DFT results

At the r²SCAN-L level, tetragonal La2PtPd3Al4 (P-4m2, No. 115) shows a N(E) within ~0.4 eV of EF of 0.725 states/eV per atom.

At the HSE06 level, Se on the S site (SeS) (site 3 of 5) in a sheet of Hf3Ti2S10 (1 in 20) shows a computed largest Eg near the Fermi energy of 1.368 eV and a computed HOMO-LUMO energy gap ΔEHL of 1.368 eV.

At the HSE06 level, N on the O site (NO) in cubic MgAc2NiO6 (Fm-3m, No. 225) (1 in 24) shows a total spin moment ms of the cell of 1 Bohr magnetons and a highest spin magnetic moment among all atomic sites of 0.701 Bohr magnetons.

According to HSE12, the (110) surface of tetragonal Fe4GaAl5 (P4/mmm, No. 123) (6.2 Å film) has a N(E) within ~0.2 eV of EF of 0.169 states/eV per atom, a degree of spin polarisation around EF of -19.71 % and a highest spin magnetic moment among all atomic sites of 2.929 Bohr magnetons.

According to rMS-RPBEl, the (110) surface of cubic LiMgPtSb (F-43m, No. 216) (9.1 Å film) has a N(E) within ~0.2 eV of EF of 0.145 states/eV per atom.

According to PBEsol, tetragonal YSc4 (I4/mmm, No. 139) has an E_f of 0.06 eV per atom.

At the r2SCAN level, a neutral Zn vacancy (site 3 of 3) in Mg3CdZn3O7 (R3m) (42-atom cell) shows an average outward relaxation of the first-neighbor shell around the defect of 0.241 Å and a largest displacement magnitude among host-lattice atoms of 0.264 Å.

At the PBEsol level, triclinic IrAu5 (P-1, No. 2) (remark: doubtful) shows a highest spin magnetic moment among all atomic sites of 0.141 Bohr magnetons.